First-principles data

formula	case	theory	remark	result
V_In + 2 H near the a-HfO2/a-In2O3 interface	distance from interface 1 into the amorphous In2O3: 0.8 Å	HISS	one site in one model; not checked against measurements	binding energy against dissociation into 2 free H atoms (positive = bound), with charge +1 conserved 9.22 eV; binding energy against dissociation into 2 free H atoms (positive = bound), with charge -1 conserved 9.68 eV; binding energy of 2 H relative to free atoms (positive = bound), with the Fermi level at the conduction band minimum of amorphous In2O3 7.52 eV
an In vacancy with added 2 H near the interface of amorphous Al2O3 on bixbyite In2O3(001)	3.7 Å into the bixbyite In2O3 from interface 1	r2SCAN meta-GGA	one site in one model; not checked against measurements	binding energy against dissociation into 2 free H atoms (positive = bound), with charge -1 conserved 10.77 eV; binding energy (positive if bound) relative to 2 free H atoms (Fermi level at the VBM of bixbyite In2O3) 9.98 eV; binding energy (positive if bound) relative to 2 free H atoms (Fermi level at mid-gap of bixbyite In2O3) 10.27 eV; binding energy (positive if bound) relative to 2 free H atoms (Fermi level at the CBM of bixbyite In2O3) 9.23 eV
an O vacancy with added 2 H near the interface of amorphous SiO2 on amorphous InGaZnO4 (model 2)	3.2 Å into the amorphous InGaZnO4 from interface 1	HISS	one site in one model; the defect moves or rebonds away from this site; a lower state of another sort isn't counted; an unsure charge correction; a lower structure may be missing; the passivant doesn't stay bonded at the defect; not checked against measurements	total energy gain from adding 2 free H atoms, with the Fermi level at the top of the valence band of amorphous InGaZnO4 11.52 eV; binding energy of 2 H relative to free atoms (positive = bound), with the Fermi level at midgap of amorphous InGaZnO4 7.97 eV
V_O + 2 H near the a-HfO2/a-Al2O3 interface	distance from interface 1 into the amorphous Al2O3: 0.1 Å	r2SCAN meta-GGA	one site in one model; the defect moves or rebonds away from this site; a lower structure may be missing; the passivant doesn't stay bonded at the defect; its depth differs with its charge; not checked against measurements	total energy gain from adding 2 free H atoms, with the Fermi level at the top of the valence band of amorphous HfO2 8.35 eV; binding energy of 2 H relative to free atoms (positive = bound), with the Fermi level at midgap of amorphous HfO2 3.90 eV
Si vacancy with added 2 H near the interface of Si2N2O on Si(001)	in the silicon, 3.5 Å away from interface 1	r2SCAN meta-GGA	one site in one model; not checked against measurements	binding energy against dissociation into 2 free H atoms (positive = bound), with charge -2 conserved 6.40 eV
an N vacancy with added 2 H near the interface of Al2O3 on GaN(0001)	6.2 Å into the GaN from interface 2, the N face, (000-1), of GaN against Al2O3	r2SCAN meta-GGA	one site in one model; the passivant doesn't stay bonded at the defect; not checked against measurements	binding energy against dissociation into 2 free H atoms (positive = bound), with charge +3 conserved 5.20 eV; E_b relative to 2 isolated H atoms (E_b > 0 if bound), E_F at the valence band maximum of GaN 4.89 eV
an As vacancy with added 2 H near the interface of Al2O3 on Ga-terminated GaAs(001)	1.7 Å into the GaAs from interface 1, the upper cation-terminated (001) face of GaAs against Al2O3	r2SCAN meta-GGA	one site in one model; includes a wider rearrangement of the stack; not checked against measurements	binding energy against dissociation into 2 free H atoms (positive = bound), with charge -1 conserved 6.23 eV
V_O + 2 H near the a-HfO2/a-SiO2 interface	distance from interface 1 into the amorphous SiO2: 1.5 Å	HSE06 hybrid DFT	one site in one model; the passivant doesn't stay bonded at the defect; includes a wider rearrangement of the stack; an unsure charge correction; its depth differs with its charge; not checked against measurements	total energy gain from adding 2 free H atoms, with the Fermi level at the top of the valence band of amorphous HfO2 10.13 eV